DFT results

r2SCAN run on trivalent Si center back-bonded to two Si atoms and one O atom near the Si(001)/HfO2 interface, 0.6 Å into the Si from interface 2, the lower (001) face of Si against HfO2, total charge 0, reaction: among the atoms of Si-F + H2O, a step that breaks Si-F, Hf-O, O-Hf, Hf-O and O-H and forms Si-O, O-Hf, O-H, Hf-F and Hf-O (remark: one path at one site in one model; an end point may not be fully relaxed; the products have a lower arrangement; not checked against measurements) finished: final-state energy relative to the isolated neutral passivated site and gas-phase H2O = 0.34 eV